Simulation summary

Q: What does r²SCAN give for tetragonal Sm2ReO5 (space group P4/n) (remark: 4f levels left out)?
A: The slope of Eg versus pressure is -1.4 meV/GPa, the computed bandgap volume deformation potential αV is 0.20 eV, the computed volume deformation potential of the minimum direct band gap is 0.20 eV and the bulk modulus B is 144 GPa.